First-principles data

SevenNet-l3i5 (machine-learned potential) gives Mg₄PdZn in C2/m (uniaxial [010] strain of +1%) (remark: doubtful: it relaxed to a cell whose proportions differ from the given one's by over 8%) a volume of 19 Å^3/atom. PBE+U predicts that GdRhAg₁₂ in Fm3̄c has a volume of 20 Å^3/atom.